First-principles data

| Formula | Space group | Method | Mean density of states in a window of roughly ±0.4 eV centred on E_F [states/eV per atom] |
|---|---|---|---|
| Ca2Ir3AuGe4 | P-4m2 | rSCAN | 0.529 |